niobium nitride Nb4N3 (I4/mmm, tetragonal), Cl trapped at a vacancy of N, the lowest of the inequivalent N sites, Cl next to 6 Nb and 8 N
functional: DFT (r2SCAN)
Bader charge of Cl: -0.96 e
Bader volume of Cl: 15.2 Å³

nickel monosilicide (NiSi) (Pnma, orthorhombic), free-standing 1.51 nm diameter [001] nanowire, 84 atoms per repeat, as Ni42Si42
functional: PBEsol on rescaled r²SCAN geometries
remark: not checked against measurements; partly reconstructed from the ideal cut
excess energy over the bulk crystal (0 K): 0.422 eV/atom
excess energy per nominal surface area (0 K): 2.16 J/m²